First-principles data

According to r2SCAN ΔSCF, a Zn atom (neighbours O at 1.86, 1.89 and 1.90 Å; nearest metal Ga at 2.96 Å) in low-density amorphous InGaZnO4 (4.75 g/cm³) (sample 2, generated by quenching, no defect introduced) (remark: not checked against measurements; a learned potential made the glass) has a core-level Zn 2p binding-energy shift (relative to its element's mean in the defect-free film) of 0.75 eV.